Computed values

PBEsol on HSE06 geometries gives Ga-site Fe next to H in an interstitial position in wurtzite gallium nitride (space group P63mc, hexagonal) (charge 0, spin 2, about Cs symmetry, nucleus: Ga with 4 N at 1.93 to 1.96 Å, 2.75 Å from the atom with the most spin, mean of 2 alike) a quadrupole coupling eQVzz/h of ⁶⁹Ga of -7.66 MHz and a net spin on the atom (in its Voronoi cell) of 0.005 electrons.